When rhombohedral Tm6UO12 (thulium uranium oxide) (No. 148) is calculated with r²SCAN, the Tm 5d PDOS per atom integrated over occupied states is 1.2, the VBM-referenced center of mass of the occupied Tm 5d partial DOS is -2.29 eV, the U 6d PDOS per atom integrated over occupied states is 1.7, the VBM-referenced center of mass of the occupied U 6d partial DOS is -3.51 eV, the U 5f PDOS per atom integrated over occupied states is 2.4 and the VBM-referenced center of mass of the occupied U 5f partial DOS is -1.97 eV.